First-principles data

With HSE06, we obtain for a neutral vacancy on the rhodium sublattice in intermetallic Rh2Pd (space group P-3m1, No. 164) (27-atom simulation cell) a density of electronic states g(E) within roughly 0.4 eV on either side of the Fermi level of 1.032 states/eV per atom. Calculations on tantalum replacing titanium in TiWPt2Si4 (titanium tungsten platinum silicide) (space group P4/mmm, No. 123) (1 in every 4 substituted) with HSE06 yield a density of electronic states g(E) within roughly 0.4 eV on either side of the Fermi level of 0.340 states/eV per atom. With r2SCAN, we obtain for neutral interstitial nitrogen in CaNi3Si2 (calcium nickel silicide) (space group P6/mmm, No. 191) (36-atom simulation cell) a density of electronic states g(E) within roughly 0.4 eV on either side of the Fermi level of 0.488 states/eV per atom. Calculations on SrCuAs (strontium copper arsenide) (space group P-6m2, No. 187) with rev-vdW-DF2 yield a density of electronic states g(E) within roughly 0.4 eV on either side of the Fermi level of 0.247 states/eV per atom. Calculations on lead replacing aluminum in Ta6AlGe (tantalum aluminum germanide) (space group Pm-3, No. 200) (1 in every 4 substituted) with HSE06 yield a density of electronic states g(E) within roughly 0.4 eV on either side of the Fermi level of 0.749 states/eV per atom. With r2SCAN, we obtain for intermetallic NiPd4Ag3 (space group Fmmm, No. 69) a density of electronic states g(E) within roughly 0.4 eV on either side of the Fermi level of 0.664 states/eV per atom, a spin polarization P close to the Fermi level of -34.53 % and a maximum site-projected spin moment of 0.966 Bohr magnetons. With HSE06, we obtain for arsenic replacing germanium in YRu2Ge2 (yttrium ruthenium germanide) (space group I4/mmm, No. 139) (1 in every 10 substituted) a density of electronic states g(E) within roughly 0.4 eV on either side of the Fermi level of 0.346 states/eV per atom. With optPBE-vdW, we obtain for BaNb6AgO9 (barium niobium silver oxide) (space group I2_12_12_1, No. 24) (long dopant–dopant distance) a density of electronic states g(E) within roughly 0.4 eV on either side of the Fermi level of 0.356 states/eV per atom. With rVV10, we obtain for selenium replacing sulfur (6-fold site) in ikunolite (Bi4S3) (1 in every 12 substituted) a density of electronic states g(E) within roughly 0.4 eV on either side of the Fermi level of 0.220 states/eV per atom. With r2SCAN+SOC, we obtain for intermetallic ZrPd14In (space group P4/mmm, No. 123) a density of electronic states g(E) within roughly 0.4 eV on either side of the Fermi level of 0.965 states/eV per atom. With MS1, we obtain for calcium replacing strontium in SrZnSb2 (strontium zinc antimonide) (space group P4/nmm, No. 129) (1 in every 8 substituted) (remark: doubtful) a density of electronic states g(E) within roughly 0.4 eV on either side of the Fermi level of 0.175 states/eV per atom. Calculations on Cu5Ge (copper germanide) (space group C2/m, No. 12) with LDA yield a density of electronic states g(E) within roughly 0.4 eV on either side of the Fermi level of 0.298 states/eV per atom. Calculations on Hf substituting for Zr (10-fold site) in Zr2CuSi4 (space group Cmcm) (25% Hf) with MS-B86bl yield a density of electronic states g(E) within roughly 0.4 eV on either side of the Fermi level of 0.265 states/eV per atom. With r2SCAN, we obtain for neutral antisite palladium on the aluminum sublattice in intermetallic LaPd2Al3 (space group P6/mmm, No. 191) (36-atom simulation cell) a density of electronic states g(E) within roughly 0.4 eV on either side of the Fermi level of 0.488 states/eV per atom. With PBEsol, we obtain for neutral antisite germanium on the palladium sublattice (site 1 of 5) in Pd12Ag3Ge (palladium silver germanide) (space group P4/mmm, No. 123) (32-atom simulation cell) a density of electronic states g(E) within roughly 0.4 eV on either side of the Fermi level of 0.810 states/eV per atom. Calculations on Sb substituting for Pt in Pt2B (space group P63/mmc) (1 in 16) with PBEsol yield a density of electronic states g(E) within roughly 0.4 eV on either side of the Fermi level of 0.397 states/eV per atom.